{"formula": "CuInP₂Se₆ monolayer with the CuInP₂S₆ prototype structure", "case": "fixed-cell homogeneous polarization reversal path at a biaxial strain of +2%", "xc": "PBEsol", "remark": "not checked against measurements", "switching energy barrier [meV per 10-atom cell]": 104.52}